Simulation summary

Compound  Symmetry  Case  Theory  Density of states within about 0.4 eV of the Fermi level [states/eV per atom]
Y3Sn7  Cmmm, no. 65  neutral Sn vacancy (V_{Sn}) (site 1 of 4), supercell size: 30 atoms  DFT (PBEsol)  0.396